(11-1) CdGa2Se2S2 surface (C2); r2SCAN+rVV10; surface energy: 0.6 J/m²
(0001) Fe2Co2Ge surface (R-3m); r2SCAN; surface energy: 2.1 J/m²